Simulation summary

crystal	symmetry	method	net magnetic moment [μB/atom]
TiSrBaF6	Pc, #7	r2SCAN+U	0.0
SnAs4	I41/a	r²SCAN	0.0